First-principles data

compound	case	functional	bond length Al-C (at the defect, 64-site cell, one k-point) [Å]	net spin moment [μB]
Ge	defect pair of substitutional aluminum and substitutional carbon, experimental lattice constants, q = -1, C_3v point group	r2SCAN meta-GGA	2.064	0